Computed values

potassium tritelluride (K$_{2}$Te$_{3}$) (Pnma) / DD-RSH-CAM with spin-orbit coupling / calculated bandgap 1.43 eV
CaHgCl$_{4}$ (P2$_{1}$/c) / G0W0 with spin-orbit coupling / calculated bandgap 4.16 eV
NBrO$_{3}$ (Cm) / r2SCAN+D4 / calculated bandgap 2.85 eV
In3AsTeSe2 (Pmm2) / PBE / calculated bandgap 0.00 eV
ScC$_{2}$N$_{3}$Te (Pmma) / r2SCAN+rVV10 / calculated bandgap 1.22 eV
YBi$_{3}$O$_{6}$ (Pmn2$_{1}$) / r2SCAN / calculated bandgap 2.60 eV
Cs4BeP2 (R-3m) / r2SCAN+rVV10 / calculated bandgap 1.35 eV
CaGaN (P4/nmm) / HSE06 / calculated bandgap 0.00 eV
B2 ScRu / r2SCAN+rVV10 / calculated bandgap 0.00 eV
BiAsO4 (Cmcm) / HSE06 / calculated bandgap 4.69 eV
Ge(NH$_{2}$)$_{2}$ (P2$_{1}$) / HSE06 / calculated bandgap 3.74 eV
RbTaOCl$_{4}$ (P4) / r2SCANh / calculated bandgap 4.18 eV